First-principles data

CoMnP (P-62m) (+0.75% uniaxial deformation along [1-100]) was studied in GGA-PBEsol, where its ⟨ε⊥⟩ equals -0.224 %.

PtS2 (platinum disulphide) (P-3m1) (+1.6% uniaxial deformation along [1-100]) was studied in PBE+D3(BJ), where its ⟨ε⊥⟩ equals -0.680 %.